DFT results

Within r2SCAN+rVV10, ClLa5N4(201) (C2/m) is found to have an electron work function of 1.94 eV.

Ba2BiTaO6 (C2/m) was studied in r2SCAN meta-GGA (remark: without LO-TO splitting), where its top zone-centre optical mode equals 774 cm⁻¹.

Cl2SY2 (R-3m) was studied in r2SCAN+D4, where its net magnetization equals 0.00 μ_B/atom.

Within r2SCAN with spin-orbit coupling, by independent particles and with the shift to G0W0's gap, at long wavelengths, In2SeTe (R3m) (gap: G0W0, wavelength: 589, thickness: 500) is found to have a static refractive index (independent-particle approximation with spin-orbit coupling) of 2.86 and a long-wavelength birefringence in the independent-particle approximation with spin-orbit coupling of 0.196.